## Ba3MgNb2O9 [P-3m1], hole-type charge carriers
HSE06 + SOC results
thermoelectric power at 600 K and a carrier density of 1e+18 cm⁻³: 805 μV/K
thermoelectric power at 600 K and a carrier density of 1e+19 cm⁻³: 607 μV/K
thermoelectric power at 600 K and a carrier density of 1e+20 cm⁻³: 409 μV/K
thermoelectric power at 600 K and a carrier density of 1e+21 cm⁻³: 211 μV/K

## Li4Pt3Si [R32], electrons in the conduction band
r²SCAN + SOC results
remark: The undoped crystal's own electrons and holes change the coefficient by 10 μV/K or more up to 10²¹ per cm³ at 300 K, up to 10²¹ at 600 K and up to 10²¹ at 900 K, and the second set's often at heavier doping and lower temperature too. Those values, of which some even have their sign reversed, hang on the overlap, and on giving electrons and holes the same relaxation time. HSE06 gives these bands no gap
thermoelectric power at 600 K and a carrier density of 1e+18 cm⁻³: 2 μV/K
thermoelectric power at 600 K and a carrier density of 1e+19 cm⁻³: 2 μV/K
thermoelectric power at 600 K and a carrier density of 1e+20 cm⁻³: 2 μV/K
thermoelectric power at 600 K and a carrier density of 1e+21 cm⁻³: 0 μV/K

## TaCoSi [Pnma], hole-type charge carriers
r²SCAN + SOC results
remark: The undoped crystal's own electrons and holes change the coefficient by 10 μV/K or more up to 10²¹ per cm³ at 300 K, up to 10²¹ at 600 K and up to 10²¹ at 900 K, and the second set's often at heavier doping and lower temperature too. Those values, of which some even have their sign reversed, hang on the overlap, and on giving electrons and holes the same relaxation time. HSE06 gives these bands no gap
thermoelectric power at 600 K and a carrier density of 1e+18 cm⁻³: -2 μV/K
thermoelectric power at 600 K and a carrier density of 1e+19 cm⁻³: -2 μV/K
thermoelectric power at 600 K and a carrier density of 1e+20 cm⁻³: -1 μV/K
thermoelectric power at 600 K and a carrier density of 1e+21 cm⁻³: 12 μV/K

## BaSeO3 [P21/m], hole-type charge carriers
r²SCAN + SOC results
thermoelectric power at 600 K and a carrier density of 1e+18 cm⁻³: 735 μV/K
thermoelectric power at 600 K and a carrier density of 1e+19 cm⁻³: 536 μV/K
thermoelectric power at 600 K and a carrier density of 1e+20 cm⁻³: 339 μV/K
thermoelectric power at 600 K and a carrier density of 1e+21 cm⁻³: 152 μV/K

## Sr2GeF8 [C2/m], electrons in the conduction band
HSE06 + SOC results
thermoelectric power at 600 K and a carrier density of 1e+18 cm⁻³: -529 μV/K
thermoelectric power at 600 K and a carrier density of 1e+19 cm⁻³: -333 μV/K
thermoelectric power at 600 K and a carrier density of 1e+20 cm⁻³: -152 μV/K
thermoelectric power at 600 K and a carrier density of 1e+21 cm⁻³: -42 μV/K

## AgInGa4Te8 [C2], hole-type charge carriers
r²SCAN + SOC results
remark: The undoped crystal's own electrons and holes change the coefficient by 10 μV/K or more up to 10¹⁸ per cm³ at 600 K and up to 10¹⁹ at 900 K, and the second set's often at heavier doping and lower temperature too. Those values, of which some even have their sign reversed, hang on the gap, and on giving electrons and holes the same relaxation time. r2SCAN usually makes a gap too narrow. HSE06 gives these bands a gap of 0.75 eV
thermoelectric power at 600 K and a carrier density of 1e+18 cm⁻³: 289 μV/K
thermoelectric power at 600 K and a carrier density of 1e+19 cm⁻³: 371 μV/K
thermoelectric power at 600 K and a carrier density of 1e+20 cm⁻³: 206 μV/K
thermoelectric power at 600 K and a carrier density of 1e+21 cm⁻³: 64 μV/K

## BaLa2ZnO5 [I4/mcm], electrons
HSE06 + SOC results
thermoelectric power at 600 K and a carrier density of 1e+18 cm⁻³: -569 μV/K
thermoelectric power at 600 K and a carrier density of 1e+19 cm⁻³: -372 μV/K
thermoelectric power at 600 K and a carrier density of 1e+20 cm⁻³: -184 μV/K
thermoelectric power at 600 K and a carrier density of 1e+21 cm⁻³: -49 μV/K

## NaMgSb [P4/nmm], electrons
r²SCAN + SOC results
thermoelectric power at 600 K and a carrier density of 1e+18 cm⁻³: -598 μV/K
thermoelectric power at 600 K and a carrier density of 1e+19 cm⁻³: -401 μV/K
thermoelectric power at 600 K and a carrier density of 1e+20 cm⁻³: -212 μV/K
thermoelectric power at 600 K and a carrier density of 1e+21 cm⁻³: -73 μV/K

## C14H28N2O12Zn [P-1], electrons in the conduction band
r²SCAN + SOC results
remark: The electrons are so heavy that they may hop rather than move in bands, which the calculation assumes
thermoelectric power at 600 K and a carrier density of 1e+18 cm⁻³: -707 μV/K
thermoelectric power at 600 K and a carrier density of 1e+19 cm⁻³: -508 μV/K
thermoelectric power at 600 K and a carrier density of 1e+20 cm⁻³: -308 μV/K
thermoelectric power at 600 K and a carrier density of 1e+21 cm⁻³: -90 μV/K

## LaYO2(O2) [Cm], hole-type charge carriers
HSE06 + SOC results
thermoelectric power at 600 K and a carrier density of 1e+18 cm⁻³: 809 μV/K
thermoelectric power at 600 K and a carrier density of 1e+19 cm⁻³: 611 μV/K
thermoelectric power at 600 K and a carrier density of 1e+20 cm⁻³: 413 μV/K
thermoelectric power at 600 K and a carrier density of 1e+21 cm⁻³: 220 μV/K

## ZnBeSe2 [Pmn21], holes
r²SCAN + SOC results
thermoelectric power at 600 K and a carrier density of 1e+18 cm⁻³: 553 μV/K
thermoelectric power at 600 K and a carrier density of 1e+19 cm⁻³: 357 μV/K
thermoelectric power at 600 K and a carrier density of 1e+20 cm⁻³: 178 μV/K
thermoelectric power at 600 K and a carrier density of 1e+21 cm⁻³: 70 μV/K

## ZnAl2B28 [P1], hole-type charge carriers
r²SCAN + SOC results
remark: The undoped crystal's own electrons and holes change the coefficient by 10 μV/K or more up to 10¹⁹ per cm³ at 900 K, and the second set's often at heavier doping and lower temperature too. Those values hang on the gap, and on giving electrons and holes the same relaxation time. r2SCAN usually makes a gap too narrow. HSE06 gives these bands a gap of 1.27 eV
thermoelectric power at 600 K and a carrier density of 1e+18 cm⁻³: 649 μV/K
thermoelectric power at 600 K and a carrier density of 1e+19 cm⁻³: 460 μV/K
thermoelectric power at 600 K and a carrier density of 1e+20 cm⁻³: 265 μV/K
thermoelectric power at 600 K and a carrier density of 1e+21 cm⁻³: 90 μV/K

## BaBiO(BO3) [Pnma], hole-type charge carriers
r²SCAN + SOC results
remark: The holes are so heavy that they may hop rather than move in bands, which the calculation assumes
thermoelectric power at 600 K and a carrier density of 1e+18 cm⁻³: 827 μV/K
thermoelectric power at 600 K and a carrier density of 1e+19 cm⁻³: 629 μV/K
thermoelectric power at 600 K and a carrier density of 1e+20 cm⁻³: 430 μV/K
thermoelectric power at 600 K and a carrier density of 1e+21 cm⁻³: 231 μV/K

## BaAu2SiSe3S [P1], electrons in the conduction band
HSE06 + SOC results
thermoelectric power at 600 K and a carrier density of 1e+18 cm⁻³: -430 μV/K
thermoelectric power at 600 K and a carrier density of 1e+19 cm⁻³: -239 μV/K
thermoelectric power at 600 K and a carrier density of 1e+20 cm⁻³: -99 μV/K

## Na5Y4Si4O16F [I-4], electrons in the conduction band
r²SCAN + SOC results
thermoelectric power at 600 K and a carrier density of 1e+18 cm⁻³: -502 μV/K
thermoelectric power at 600 K and a carrier density of 1e+19 cm⁻³: -307 μV/K
thermoelectric power at 600 K and a carrier density of 1e+20 cm⁻³: -131 μV/K

## RhNb3(PO4)6 [R3], electrons
HSE06 + SOC results
remark: The electrons are so heavy that they may hop rather than move in bands, which the calculation assumes
thermoelectric power at 600 K and a carrier density of 1e+18 cm⁻³: -770 μV/K
thermoelectric power at 600 K and a carrier density of 1e+19 cm⁻³: -571 μV/K
thermoelectric power at 600 K and a carrier density of 1e+20 cm⁻³: -372 μV/K
thermoelectric power at 600 K and a carrier density of 1e+21 cm⁻³: -172 μV/K